First-principles data

ThCo2Ge2 [I4/mmm] was studied in DFT (r2SCAN), where its Vzz at the Th nucleus equals -13.9 ×10²¹ V/m², its EFG asymmetry (Th) equals 0.00, its absolute value of eQV_zz/h at the thorium nucleus equals 1042 MHz, its highest NQR transition frequency for Th equals 313 MHz, its Vzz at the Co nucleus equals -3.13 ×10²¹ V/m² and its EFG asymmetry (Co) equals 0.00.
Rh5CuGa4 [P4/mmm] was studied in DFT (r2SCAN), where its Vzz at the Cu nucleus equals 1.24 ×10²¹ V/m², its EFG asymmetry (Cu) equals 0.00, its absolute value of eQV_zz/h at the copper nucleus equals 6.60 MHz and its highest NQR transition frequency for Cu equals 3.30 MHz.